Simulation summary

Pb2Zn2S3Te (Pm), on the lattice of Pb2Cd2S3Te
functional: HSE
computed smallest direct gap: 2.128 eV

Sc₃Ga₂N₅ (R3̄m, #166), lattice parameters set to Sc₃In₂N₅ values
functional: HSE
computed smallest direct gap: 2.813 eV

ZrRuAl2 (F-43m)
functional: HSE
computed smallest direct gap: 0.652 eV

Mg₂NbN₃ (C2/c, #15)
functional: HSE
computed smallest direct gap: 3.031 eV